Computed values

Compound; Symmetry; System; Method; Remark; Result
cadmium tin telluride CdSnTe3; R3m; point defect Sb(Sn), 14.3% Sb-doped; r²SCAN; -; near-Fermi-level density of states (DOS, window half-width ≈ 0.4 eV) 0.513 states/eV per atom
HgCaGeSb2; P-6m2; point defect Sc(Ca), 12.5% Sc-doped; PBEsol; doubtful: the cells may differ in a second way, such as a distortion that only some of them made, so their differences needn't come from the stated change; near-Fermi-level density of states (DOS, window half-width ≈ 0.4 eV) 0.407 states/eV per atom
SiGe7; R3; -; LDA; -; "near-Fermi-level density of states (DOS, window half-width ≈ 0.4 eV) 0.177 states/eV per atom; ΔH_mix from the Ia-3 end members Si and Ge 7.231 meV/atom"
LaNi4Zn intermetallic; P-6m2; -; SCAN; doubtful; near-Fermi-level density of states (DOS, window half-width ≈ 0.4 eV) 0.745 states/eV per atom
ZrTi2N3; P-3m1; Fe substituting for Ti, 1 in 8; PBE; -; "near-Fermi-level density of states (DOS, window half-width ≈ 0.4 eV) 0.402 states/eV per atom; spin polarization P close to the Fermi level -7.06 %; net spin magnetization integrated over the cell 3.559 μ_B; max. atomic spin moment ms 3.134 μ_B"
titanium tungsten nitride TiWN; P3m1; point defect Mo(W), 1/9 substitution; PBE; -; near-Fermi-level density of states (DOS, window half-width ≈ 0.4 eV) 0.433 states/eV per atom
TaSn2Se6; P-3m1; Sc substituting for Sn, 1 in 8; PBE+D3(BJ); -; near-Fermi-level density of states (DOS, window half-width ≈ 0.4 eV) 0.330 states/eV per atom
fcc Ni; -; point defect Fe(Ni), 1/27 substitution; PBEsol; -; "near-Fermi-level density of states (DOS, window half-width ≈ 0.4 eV) 1.387 states/eV per atom; spin polarization P close to the Fermi level -64.35 %; max. atomic spin moment ms 2.738 μ_B"
Al3Ba3SiGe2; R32; -; PBE; -; near-Fermi-level density of states (DOS, window half-width ≈ 0.4 eV) 0.524 states/eV per atom
CoCu2; Fm-3m; -; LAK; -; "near-Fermi-level density of states (DOS, window half-width ≈ 0.4 eV) 0.383 states/eV per atom; spin polarization P close to the Fermi level -29.75 %; max. atomic spin moment ms 1.993 μ_B"
tungsten ruthenium iridium oxide WRuIr2O8; Cmmm; neutral point defect V(Ir), 24 atoms/cell; LAK; -; near-Fermi-level density of states (DOS, window half-width ≈ 0.4 eV) 0.360 states/eV per atom
cubic Laves phase Zn2Hf; -; point defect Zr(Hf), 1/8 substitution; PBEsol; doubtful; near-Fermi-level density of states (DOS, window half-width ≈ 0.4 eV) 0.907 states/eV per atom
pyrite-type PtSb2; -; point defect Si(Sb), 1/32 substitution; PBE; -; near-Fermi-level density of states (DOS, window half-width ≈ 0.4 eV) 0.214 states/eV per atom
tantalum niobium arsenide TaNb5As6; P-6m2; -; LAK; -; near-Fermi-level density of states (DOS, window half-width ≈ 0.4 eV) 0.219 states/eV per atom
barium platinum gold arsenide Ba2PtAuAs2; P-6m2; neutral point defect V(Au), 24 atoms/cell; BLYP; doubtful; near-Fermi-level density of states (DOS, window half-width ≈ 0.4 eV) 0.422 states/eV per atom
GaIn2As2Sb; P-3m1; neutral point defect V(Sb), biaxially strained by -0.8% in the (0001) plane (ordered-cell indices), supercell of 24 atoms; PBE+D3(BJ); -; near-Fermi-level density of states (DOS, window half-width ≈ 0.4 eV) 0.442 states/eV per atom